DFT results

Within r2SCAN+rVV10, LiNi$_4$Al$_8$ (space group I4/mmm) is found to have an elongation of the equilibrium shape of 1.05, a flatness of the equilibrium shape of 1, a share of the equilibrium shape on its main form of face of 35 %, a mean surface energy of the equilibrium shape of 1.70 J/m², a formation energy of a 5 nm particle of -0.280 eV per atom and a sphericity of the equilibrium shape of 0.94.
Ti$_2$WGa (space group P4/mmm) was studied in r2SCAN+rVV10, where its elongation of the equilibrium shape equals 1, its flatness of the equilibrium shape equals 1.158, its share of the equilibrium shape on its main form of face equals 23 %, its mean surface energy of the equilibrium shape equals 2.65 J/m², its formation energy of a 5 nm particle equals -0.024 eV per atom and its sphericity of the equilibrium shape equals 0.95.
Within r²SCAN, RbSc$_3$S$_4$ (space group P6$_3$/mmc) is found to have an elongation of the equilibrium shape of 1, a flatness of the equilibrium shape of 1.447, a share of the equilibrium shape on its main form of face of 38 %, a mean surface energy of the equilibrium shape of 0.65 J/m², a formation energy of a 5 nm particle of -1.934 eV per atom and a sphericity of the equilibrium shape of 0.90.
Within r²SCAN, Fe$_4$Co$_5$ (space group I4/mmm) is found to have an elongation of the equilibrium shape of 1.03, a flatness of the equilibrium shape of 1, a mean surface energy of the equilibrium shape of 2.65 J/m², a formation energy of a 5 nm particle of 0.092 eV per atom and a sphericity of the equilibrium shape of 0.95.
Within r2SCAN+rVV10, Ca$_3$GaN$_3$ (space group P6$_3$/m) is found to have an elongation of the equilibrium shape of 1, a flatness of the equilibrium shape of 1.43, a share of the equilibrium shape on its main form of face of 35 %, a mean surface energy of the equilibrium shape of 1.13 J/m², a formation energy of a 5 nm particle of -0.866 eV per atom and a sphericity of the equilibrium shape of 0.90.
Sc$_3$Sb$_2$Se (space group Immm) was studied in r2SCAN+rVV10, where its elongation of the equilibrium shape equals 1.01, its flatness of the equilibrium shape equals 1.01, its mean surface energy of the equilibrium shape equals 0.69 J/m², its formation energy of a 5 nm particle equals -1.216 eV per atom and its sphericity of the equilibrium shape equals 0.81.
Within r2SCAN+rVV10, CdSn$_2$As$_2$ (space group R-3m) is found to have an elongation of the equilibrium shape of 1, a flatness of the equilibrium shape of 1.22, a share of the equilibrium shape on its main form of face of 28 %, a mean surface energy of the equilibrium shape of 0.599 J/m², a formation energy of a 5 nm particle of 0.011 eV per atom and a sphericity of the equilibrium shape of 0.94.
Within r2SCAN+rVV10, Sc5SbTe5 (space group C2/m) is found to have an elongation of the equilibrium shape of 1.05, a flatness of the equilibrium shape of 1.12, a share of the equilibrium shape on its main form of face of 36 %, a mean surface energy of the equilibrium shape of 0.56 J/m², a formation energy of a 5 nm particle of -1.229 eV per atom and a sphericity of the equilibrium shape of 0.82.
Sc$_3$Ir$_4$Zn (space group P4/mmm) was studied in r²SCAN, where its elongation of the equilibrium shape equals 1, its flatness of the equilibrium shape equals 1, its share of the equilibrium shape on its main form of face equals 28 %, its mean surface energy of the equilibrium shape equals 2.17 J/m², its formation energy of a 5 nm particle equals -0.646 eV per atom and its sphericity of the equilibrium shape equals 0.95.
Within r2SCAN+rVV10, BaIn4Se7 (space group Pmn21) (remark: with most of the surface rearranged) is found to have an elongation of the equilibrium shape of 1.041.
chromium diantimonide (space group C2/c) was studied in r²SCAN (remark: with most of the surface rearranged), where its elongation of the equilibrium shape equals 1.14, its flatness of the equilibrium shape equals 1.125, its share of the equilibrium shape on its main form of face equals 32 %, its mean surface energy of the equilibrium shape equals 0.51 J/m², its formation energy of a 5 nm particle equals 0.169 eV per atom and its sphericity of the equilibrium shape equals 0.93.
perovskite ScRhO$_3$ was studied in r²SCAN, where its elongation of the equilibrium shape equals 1.01, its flatness of the equilibrium shape equals 1.069, its mean surface energy of the equilibrium shape equals 1.81 J/m² and its formation energy of a 5 nm particle equals -2.202 eV per atom.
Within r²SCAN, Ni$_2$Pd (space group I4/mmm) is found to have an elongation of the equilibrium shape of 1, a flatness of the equilibrium shape of 1.04, a mean surface energy of the equilibrium shape of 1.819 J/m², a formation energy of a 5 nm particle of 0.214 eV per atom and a sphericity of the equilibrium shape of 0.93.
Mn$_6$AlSi (space group P4/mmm) was studied in r²SCAN, where its elongation of the equilibrium shape equals 1.01, its flatness of the equilibrium shape equals 1, its mean surface energy of the equilibrium shape equals 1.84 J/m², its formation energy of a 5 nm particle equals -0.045 eV per atom and its sphericity of the equilibrium shape equals 0.93.
In$_4$SbSe$_3$ (space group I4/mmm) was studied in r2SCAN+rVV10, where its elongation of the equilibrium shape equals 1.01, its flatness of the equilibrium shape equals 1, its share of the equilibrium shape on its main form of face equals 54 %, its mean surface energy of the equilibrium shape equals 0.44 J/m², its formation energy of a 5 nm particle equals -0.387 eV per atom and its sphericity of the equilibrium shape equals 0.93.
Na$_4$IrO$_4$ (space group I4/m) was studied in r²SCAN, where its elongation of the equilibrium shape equals 1, its flatness of the equilibrium shape equals 1.4, its share of the equilibrium shape on its main form of face equals 46 %, its mean surface energy of the equilibrium shape equals 0.61 J/m², its formation energy of a 5 nm particle equals -1.371 eV per atom and its sphericity of the equilibrium shape equals 0.892.
molybdenum iron boride (space group P4/mbm) was studied in r²SCAN, where its elongation of the equilibrium shape equals 1, its flatness of the equilibrium shape equals 1, its mean surface energy of the equilibrium shape equals 3.138 J/m², its formation energy of a 5 nm particle equals -0.191 eV per atom and its sphericity of the equilibrium shape equals 0.95.
Tb$_4$InSe$_3$ (space group I4/mmm) was studied in r2SCAN+rVV10, where its elongation of the equilibrium shape equals 1.06, its flatness of the equilibrium shape equals 1, its mean surface energy of the equilibrium shape equals 0.84 J/m², its formation energy of a 5 nm particle equals -1.537 eV per atom, its sphericity of the equilibrium shape equals 0.82 and its share of the equilibrium shape on {001} equals 28.7 %.
Within r²SCAN, YTaN$_2$ (space group Pnma) is found to have an elongation of the equilibrium shape of 1.07, a flatness of the equilibrium shape of 1.27, a share of the equilibrium shape on its main form of face of 44 %, a mean surface energy of the equilibrium shape of 1.82 J/m², a formation energy of a 5 nm particle of -1.447 eV per atom and a sphericity of the equilibrium shape of 0.92.
Within r2SCAN+rVV10, TlAc$_4$Te$_3$ (space group I4/mmm) is found to have an elongation of the equilibrium shape of 1.03, a flatness of the equilibrium shape of 1, a mean surface energy of the equilibrium shape of 0.65 J/m², a formation energy of a 5 nm particle of -1.287 eV per atom and a sphericity of the equilibrium shape of 0.83.
Mo$_2$GaC MAX phase (space group P6$_3$/mmc) was studied in r²SCAN, where its elongation of the equilibrium shape equals 1.38, its flatness of the equilibrium shape equals 1, its share of the equilibrium shape on its main form of face equals 49 %, its mean surface energy of the equilibrium shape equals 1.95 J/m², its formation energy of a 5 nm particle equals 0.081 eV per atom and its sphericity of the equilibrium shape equals 0.94.
Within r²SCAN, dizirconium silicide (space group I4/mcm) is found to have an elongation of the equilibrium shape of 1, a flatness of the equilibrium shape of 1.06, a mean surface energy of the equilibrium shape of 2.10 J/m², a formation energy of a 5 nm particle of -0.509 eV per atom and a sphericity of the equilibrium shape of 0.96.
Within r2SCAN+rVV10, ZnZr$_8$N$_4$ (space group I4/m) is found to have an elongation of the equilibrium shape of 1.07, a flatness of the equilibrium shape of 1, a share of the equilibrium shape on its main form of face of 40.1 %, a mean surface energy of the equilibrium shape of 2.07 J/m², a formation energy of a 5 nm particle of -1.034 eV per atom and a sphericity of the equilibrium shape of 0.95.
Within r²SCAN, Sr3V2O8 (space group R-3m) is found to have an elongation of the equilibrium shape of 1, a flatness of the equilibrium shape of 1.001, a share of the equilibrium shape on its main form of face of 42 %, a mean surface energy of the equilibrium shape of 0.73 J/m², a formation energy of a 5 nm particle of -3.044 eV per atom and a sphericity of the equilibrium shape of 0.95.